DFT results

CuI (copper iodide) (space group F-43m), in shear on (111) along [1-10], other stresses relaxed
functional: DFT-r2SCAN
minimum phonon frequency over q-points commensurate with a small supercell at a shear strain of 35% (excluding acoustic modes at Γ, imaginary given as negative): 0.63 THz

BaF2 (barium fluoride) (space group Fm-3m), fluorite-type structure, in tension along [100], other stresses relaxed
functional: DFT-r2SCAN
minimum phonon frequency over q-points commensurate with a small supercell at a tensile strain of 10% (excluding acoustic modes at Γ, imaginary given as negative): 1.87 THz
minimum phonon frequency over q-points commensurate with a small supercell at a tensile strain of 15% (excluding acoustic modes at Γ, imaginary given as negative): 1.75 THz

TiN (space group Fm-3m), under a constant hydrostatic pressure of 8 GPa, in tension along [111], other stresses relaxed, stress and strain counted from the hydrostatic state
functional: DFT-r2SCAN
remark: past the first instability in r2SCAN
minimum phonon frequency over q-points commensurate with a small supercell at a tensile strain of 17.5% (excluding acoustic modes at Γ, imaginary given as negative): -0.33 THz

ZnSe (zinc selenide) (space group F-43m), in tension along [111], other stresses relaxed
functional: DFT-r2SCAN
minimum phonon frequency over q-points commensurate with a small supercell at a tensile strain of 12.5% (excluding acoustic modes at Γ, imaginary given as negative): 1.61 THz

V (vanadium) (space group Im-3m), in tension along [100], other stresses relaxed
functional: DFT-r2SCAN
remark: past the first instability in r2SCAN
minimum phonon frequency over q-points commensurate with a small supercell at a tensile strain of 7.5% (excluding acoustic modes at Γ, imaginary given as negative): 2.54 THz
minimum phonon frequency over q-points commensurate with a small supercell at a tensile strain of 10% (excluding acoustic modes at Γ, imaginary given as negative): 2.38 THz
minimum phonon frequency over q-points commensurate with a small supercell at a tensile strain of 15% (excluding acoustic modes at Γ, imaginary given as negative): 1.44 THz

BAs (boron arsenide) (space group F-43m), in hydrostatic tension
functional: DFT-r2SCAN
lowest phonon frequency at 12% mean linear strain (small-supercell wavevectors, translational modes excluded, negative if imaginary): 4.36 THz

GeTe (germanium telluride) (space group R3m), polar rhombohedral structure, in compression along [2-1-10], other stresses relaxed
functional: DFT-r2SCAN
remark: past the first instability in r2SCAN
lowest phonon frequency at 14% compressive strain (small-supercell wavevectors, translational modes excluded, negative if imaginary): -0.41 THz
lowest phonon frequency at 16% compressive strain (small-supercell wavevectors, translational modes excluded, negative if imaginary): -0.70 THz
lowest phonon frequency at 18% compressive strain (small-supercell wavevectors, translational modes excluded, negative if imaginary): -1.29 THz
lowest phonon frequency at 19% compressive strain (small-supercell wavevectors, translational modes excluded, negative if imaginary): -1.23 THz

CoAl (cobalt aluminide) (space group Pm-3m), in hydrostatic tension
functional: DFT-r2SCAN
remark: run without spin, though a magnetic state lies lower at the highest stress
lowest phonon frequency at 12% mean linear strain (small-supercell wavevectors, translational modes excluded, negative if imaginary): 2.84 THz

Sn (space group I41/amd), white-tin-type structure, in tension along [100], other stresses relaxed
functional: DFT-r2SCAN
minimum phonon frequency over q-points commensurate with a small supercell at a tensile strain of 4.4% (excluding acoustic modes at Γ, imaginary given as negative): 0.94 THz

Nb (niobium) (space group Im-3m), in shear on (110) along [1-10], other stresses relaxed
functional: DFT-r2SCAN
minimum phonon frequency over q-points commensurate with a small supercell at a shear strain of 3.5% (excluding acoustic modes at Γ, imaginary given as negative): 2.18 THz

TiO2 (space group I41/amd), anatase structure, in shear on (001) along [010], other stresses relaxed
functional: DFT-r2SCAN
minimum phonon frequency over q-points commensurate with a small supercell at a shear strain of 14% (excluding acoustic modes at Γ, imaginary given as negative): 3.10 THz
minimum phonon frequency over q-points commensurate with a small supercell at a shear strain of 17.5% (excluding acoustic modes at Γ, imaginary given as negative): 3.16 THz

RuO2 (ruthenium(IV) oxide) (space group P42/mnm), rutile-type structure, in tension along [100], other stresses relaxed
functional: DFT-r2SCAN
remark: run without spin, though a magnetic state lies lower at the highest stress
minimum phonon frequency over q-points commensurate with a small supercell at a tensile strain of 15% (excluding acoustic modes at Γ, imaginary given as negative): 1.99 THz

GaSb (space group F-43m), under a constant hydrostatic pressure of 4 GPa, in tension along [111], other stresses relaxed, stress and strain counted from the hydrostatic state
functional: DFT-r2SCAN
minimum phonon frequency over q-points commensurate with a small supercell at a tensile strain of 17.5% (excluding acoustic modes at Γ, imaginary given as negative): 1.57 THz

BN (boron nitride) (space group P63/mmc), layered hexagonal structure, in tension along [2-1-10], other stresses relaxed
functional: r2SCAN+rVV10
minimum phonon frequency over q-points commensurate with a small supercell at a tensile strain of 18.8% (excluding acoustic modes at Γ, imaginary given as negative): 1.63 THz
minimum phonon frequency over q-points commensurate with a small supercell at a tensile strain of 22.5% (excluding acoustic modes at Γ, imaginary given as negative): 2.16 THz

FeAl (iron monoaluminide) (space group Pm-3m), in tension along [111], other stresses relaxed
functional: DFT-r2SCAN
remark: a lower, probably false magnetic state was set aside; run without spin, though a magnetic state lies lower at the highest stress
minimum phonon frequency over q-points commensurate with a small supercell at a tensile strain of 12.5% (excluding acoustic modes at Γ, imaginary given as negative): 2.12 THz
minimum phonon frequency over q-points commensurate with a small supercell at a tensile strain of 15% (excluding acoustic modes at Γ, imaginary given as negative): 1.76 THz